Formula; Symmetry; Case; Theory; Remark; Result
LiGeNO; R3m; -; PET-OMat-S (machine-learned potential); -; "lowest optical phonon at the zone centre (negative if imaginary) 190.3 cm⁻¹; mean lattice thermal conductivity at 300 K 56.62 W/(m K); lattice thermal conductivity across the c axis at 300 K 75.97 W/(m K); lattice thermal conductivity along the c axis at 300 K 17.93 W/(m K); mean lattice thermal conductivity at 300 K with a single isotope of each element 64.45 W/(m K)"
ZnGaAsS; R3m; biaxially strained by +0.75% in the (0001) plane; hybrid DFT (HSE06); -; theoretical smallest direct gap 1.927 eV
VMoO₂; R3̄m; -; PBEsol+DMFT; -; "largest lasting moment of a d shell in the paramagnet 0.531 μB; largest instantaneous moment of a d shell 1.790 μB; mass enhancement of the quasiparticles 1.571"
Pd₃Zn; Pm3̄m; -; revTPSS; doubtful; "density of states within about 0.2 eV of the Fermi level 0.937 states/eV per atom; mean Fermi velocity 3.314 10⁵ m/s"
Mg₃GeN; Pm3̄m; -; DFT-PBEsol; -; bulk modulus 84 GPa
ordered LiCaBr₂.₅Cl₀.₅; P1; -; DFT-PBEsol; -; "hole mass (harmonic mean over directions) 1.202 m_e; shear modulus (Hill average) 10.85 GPa; Young's modulus (Hill average) 28.36 GPa; highest zone-centre vibration of the computed cell 277.1 cm⁻¹; energy of mixing from LiCaCl3 and LiCaBr3 in the R3c structure 3.062 meV/atom; Poisson's ratio (Hill average) 0.307"
K₂LiIrCl₆; I4/m; with the lattice vectors of Rb₂LiIrCl₆; DFT (r2SCAN); without LO-TO splitting; top optical phonon 325 cm-1
CsAlSe₂; Ama2; -; DFT-PBEsol; -; energy of formation -1.15 eV/atom
ordered Hf₀.₅Ti₀.₅Ir₃; Fm3̄m; -; DFT (r2SCAN); -; volume 14.8 Å³/atom
Cs₃TeO₄F; P4̄3m; biaxially strained by -1.5% in the (111) plane; DFT (r2SCAN); -; "mean electronic relative permittivity 2.486; long-wavelength refractive index (mean over directions) 1.577; birefringence (extraordinary less ordinary index) -0.001"
AlBiO₃; C2/m; biaxially strained by +2% in the (001) plane; SevenNet-0 (machine-learned potential); -; lowest optical phonon at the zone centre (negative if imaginary) 61.78 cm⁻¹
Ti₂VC₃; P3̄m1; -; DFT (r2SCAN); -; volume 9.7 Å³/atom